DFT results

DFT (PBEsol) run on Ta₂Mo₄C₃ in C2/m, no. 12, neutral native molybdenum interstitial (Moᵢ), 27-site supercell, all Δμ = 0 relative to the elemental phases finished: formation energy E_f = 7.74 eV
hybrid DFT (HSE06) run on In₂AlAs₂Sb in P1, no. 1, neutral arsenic vacancy defect (Vac_As) (site 3 of 4), 24-site supercell, all Δμ = 0 relative to the elemental phases (remark: doubtful: it includes the strain energy of another functional's geometry) finished: formation energy E_f = 2.52 eV
DFT (r2SCAN) run on CaMnOS in Cmc2₁, no. 36, neutral native manganese interstitial (Mnᵢ), 32-site supercell, all Δμ = 0 relative to the elemental phases (remark: not the ground state) finished: formation energy E_f = 3.04 eV
hybrid DFT (HSE06) run on Cs3KCl4 in Cmmm, neutral K vacancy, 32-atom cell, from the pure elements (remark: doubtful: it includes the strain energy of another functional's geometry) finished: formation energy E_f = 5.91 eV
DFT (PBEsol) run on ZrPd₆Zn in P4/mmm, no. 123, neutral zinc vacancy defect (Vac_Zn), 32-site supercell, all Δμ = 0 relative to the elemental phases finished: formation energy E_f = 2.73 eV
SevenNet-l3i5 (machine-learned potential) run on InGa₂As₂Sb in Cm, no. 8, neutral hydrogen interstitial (Hᵢ), 36-site supercell, all Δμ = 0 relative to the elemental phases finished: formation energy E_f = 1.00 eV
SevenNet-l3i5+D3(BJ) (machine-learned potential) run on Ag₂CdSnSe₄ in Pm, no. 6, neutral cadmium on the tin site (Cd_Sn), 32-site supercell, all Δμ = 0 relative to the elemental phases finished: formation energy E_f = 0.30 eV
DFT (PBEsol) run on Ba₃RuFe₂O₉ in P3̄m1, no. 164, neutral iron vacancy defect (Vac_Fe), 30-site supercell, all Δμ = 0 relative to the elemental phases (remark: doubtful) finished: formation energy E_f = 2.61 eV
r2SCAN+D3(BJ)-ATM run on Ga₆AlP₅As₂ in Cm, no. 8, neutral phosphorus vacancy defect (Vac_P) (site 5 of 5), 42-site supercell, all Δμ = 0 relative to the elemental phases finished: formation energy E_f = 4.31 eV
DFT (PBEsol) run on InAl3As2Sb2 in R3m, neutral Sb-on-In antisite, 32-atom cell, from the pure elements finished: formation energy E_f = 1.74 eV
PBEsol+D3(BJ) run on Ba₂SiSSe₃ in P2₁/m, no. 11, neutral barium vacancy defect (Vac_Ba) (11-fold site), 28-site supercell, all Δμ = 0 relative to the elemental phases (remark: doubtful: it includes the strain energy of another functional's geometry) finished: formation energy E_f = 7.19 eV
r2SCAN+SOC run on Sc₃Hf₅N₈ in R3̄m, no. 166, neutral hafnium vacancy defect (Vac_Hf) (site 2 of 3), 32-site supercell, all Δμ = 0 relative to the elemental phases (remark: doubtful: it includes the strain energy of another functional's geometry) finished: formation energy E_f = 2.66 eV
SevenNet-l3i5+D3(BJ) (machine-learned potential) run on CsNaSe in P4/nmm, no. 129, neutral native selenium interstitial (Seᵢ), 24-site supercell, all Δμ = 0 relative to the elemental phases finished: formation energy E_f = 0.59 eV
hybrid DFT (HSE06) run on RuRhAl₁₂ in Amm2, no. 38, neutral rhodium on the ruthenium site (Rh_Ru), 56-site supercell, all Δμ = 0 relative to the elemental phases (remark: doubtful: it includes the strain energy of another functional's geometry) finished: formation energy E_f = 0.00 eV
DFT-LDA run on In4AlP4Sb in Cm, neutral Al interstitial, 30-atom cell, from the pure elements (remark: doubtful: it includes the strain energy of another functional's geometry) finished: formation energy E_f = 1.91 eV
MS-B86bl run on Mg₈ScPt₆ in R3̄, no. 148, neutral carbon interstitial (Cᵢ), 30-site supercell, all Δμ = 0 relative to the elemental phases (remark: doubtful: it includes the strain energy of another functional's geometry) finished: formation energy E_f = 2.69 eV
hybrid DFT (HSE06) run on Rb₂LiCdF₆ in Fm3̄m, no. 225, neutral native fluorine interstitial (Fᵢ), 40-site supercell, all Δμ = 0 relative to the elemental phases (remark: doubtful: it includes the strain energy of another functional's geometry) finished: formation energy E_f = 0.50 eV
optPBE-vdW run on ordered Sr₀.₂₅Ca₀.₇₅Pd in P4/mmm, no. 123, neutral native calcium interstitial (Caᵢ), 32-site supercell, all Δμ = 0 relative to the elemental phases (remark: doubtful: it includes the strain energy of another functional's geometry) finished: formation energy E_f = 2.50 eV
r2SCAN+SOC run on Hf₂GeSb in P6₃/mmc, no. 194, neutral germanium on the hafnium site (Ge_Hf), 32-site supercell, all Δμ = 0 relative to the elemental phases (remark: doubtful: it includes the strain energy of another functional's geometry) finished: formation energy E_f = 3.40 eV
DFT-LDA run on K3NaZn2Sn2 in Pm, neutral Zn-on-Na antisite, 32-atom cell, from the pure elements (remark: doubtful: it includes the strain energy of another functional's geometry) finished: formation energy E_f = 1.11 eV
DFT (r2SCAN) run on Cu₃VS₂Te₂ in Cmm2, no. 35, neutral copper on the sulfur site (Cu_S), 32-site supercell, all Δμ = 0 relative to the elemental phases finished: formation energy E_f = 4.19 eV
hybrid DFT (HSE06) run on RbNaCuAs in P2₁/m, no. 11, neutral xenon interstitial (Xeᵢ), 32-site supercell, all Δμ = 0 relative to the elemental phases (remark: doubtful: it includes the strain energy of another functional's geometry) finished: formation energy E_f = 2.27 eV
BEEF-vdW run on Hf₃VC₄ in Pm3̄m, no. 221, neutral carbon vacancy defect (Va_C) (next to 6 Hf), 32-site supercell, all Δμ = 0 relative to the elemental phases (remark: doubtful: it includes the strain energy of another functional's geometry) finished: formation energy E_f = 1.78 eV
PET-MAD-S 1.6 (machine-learned potential) run on FrAgF₅ in C2/m, no. 12, neutral copper interstitial (Cuᵢ), 28-site supercell, all Δμ = 0 relative to the elemental phases finished: formation energy E_f = -1.96 eV
DFT-LDA run on Sc₄InAlN₆ in Pmm2, no. 25, neutral nitrogen vacancy defect (Vac_N) (site 2 of 6), 48-site supercell, all Δμ = 0 relative to the elemental phases (remark: doubtful: it includes the strain energy of another functional's geometry) finished: formation energy E_f = 4.40 eV
PET-OMat-S (machine-learned potential) run on Y₃MnAl₃Ge₂ in P6̄2m, no. 189, neutral yttrium vacancy defect (Vac_Y), 27-site supercell, all Δμ = 0 relative to the elemental phases (remark: not the ground state) finished: formation energy E_f = 3.29 eV
hybrid DFT (HSE06) run on Zn₃SSeTe in Pm, no. 6, neutral selenium vacancy defect (Vac_Se) (site 1 of 2), 24-site supercell, all Δμ = 0 relative to the elemental phases finished: formation energy E_f = 3.67 eV
MACE-MPA-0 (machine-learned potential) run on Mg₇In in C2/m, no. 12, neutral indium on the magnesium site (In_Mg) (next to 2 In and 10 Mg), 32-atom simulation cell, Mg-rich chemical potentials finished: formation energy E_f = 0.09 eV
DFT (PBEsol) run on TiCoPtAl in I4̄m2, no. 119, neutral platinum vacancy defect (Vac_Pt), 32-site supercell, all Δμ = 0 relative to the elemental phases finished: formation energy E_f = 2.83 eV
r2SCAN+SOC run on WRuGe2 in Fm-3m, neutral W-on-Ru antisite, 32-atom cell, from the pure elements finished: formation energy E_f = 0.26 eV
BEEF-vdW run on La4Pt3Ni in Pmm2, neutral Ni interstitial, 32-atom cell, from the pure elements (remark: doubtful: it includes the strain energy of another functional's geometry) finished: formation energy E_f = 0.49 eV
PET-MAD-S 1.6 (machine-learned potential) run on ScTi₂Pt₉ in P4/mmm, no. 123, neutral hydrogen interstitial (Hᵢ), 24-site supercell, all Δμ = 0 relative to the elemental phases finished: formation energy E_f = 0.81 eV